Within r²SCAN, LiLuPd₂ (space group P4/mmm) is found to have a ρ(300 K) for 8 nm × 8 nm wire from r2SCAN of 15.2 μΩ·cm.

Sc₂BiAs (space group P6₃/mmc) was studied in r²SCAN, where its ρ(300 K) for 8 nm × 8 nm wire from r2SCAN equals 56.6 μΩ·cm.

Within r²SCAN, LiPd₂Cu (space group R3̄m) is found to have a ρ(300 K) for 8 nm × 8 nm wire from r2SCAN of 8.2 μΩ·cm.

KBaCu₂Sb₂ (space group P3̄m1) was studied in r²SCAN, where its ρ(300 K) for 8 nm × 8 nm wire from r2SCAN equals 27.9 μΩ·cm.

Li3P2 (space group I4/mmm) was studied in r²SCAN, where its ρ(300 K) for 8 nm × 8 nm wire from r2SCAN equals 49.0 μΩ·cm and its ρph(300 K) × density equals 67.0 μΩ cm g/cm³.

B19 MgCd was studied in r²SCAN, where its ρ(300 K) for 8 nm × 8 nm wire from r2SCAN equals 14.6 μΩ·cm.

KBa₄Zn₂Al₃Bi (space group P6̄m2) was studied in r²SCAN, where its ρ(300 K) for 8 nm × 8 nm wire from r2SCAN equals 49.3 μΩ·cm.

Within r²SCAN, ZrTa₂Tc₂Os (space group P3̄m1) is found to have a ρ(300 K) for 8 nm × 8 nm wire from r2SCAN of 22.5 μΩ·cm.

Na₄MgGe (space group P4/nmm) was studied in r²SCAN, where its ρ(300 K) for 8 nm × 8 nm wire from r2SCAN equals 29.7 μΩ·cm.

Within r²SCAN, Li₃Al₂ (space group R3̄m) is found to have a ρ(300 K) for 8 nm × 8 nm wire from r2SCAN of 28.3 μΩ·cm.

Li₂IrCu (space group P6̄m2) was studied in r²SCAN, where its ρ(300 K) for 8 nm × 8 nm wire from r2SCAN equals 11.9 μΩ·cm.

Ca₂Cu (space group I4/mmm) was studied in r²SCAN, where its ρ(300 K) for 8 nm × 8 nm wire from r2SCAN equals 23.0 μΩ·cm.

MgIr₄Al₃ (space group Im3̄m) was studied in r²SCAN, where its ρ(300 K) for 8 nm × 8 nm wire from r2SCAN equals 15.4 μΩ·cm and its charge-carrier thermal conductivity κe (300 K) equals 451 W/(m K).

LiMgIrAl (space group F4̄3m) was studied in r²SCAN, where its ρ(300 K) for 8 nm × 8 nm wire from r2SCAN equals 19.7 μΩ·cm.

Pd5InS (space group P4/mmm) was studied in r²SCAN, where its ρ(300 K) for 8 nm × 8 nm wire from r2SCAN equals 50.3 μΩ·cm.

Within r²SCAN, NiAs-type PtSb is found to have a ρ(300 K) for 8 nm × 8 nm wire from r2SCAN of 32.3 μΩ·cm.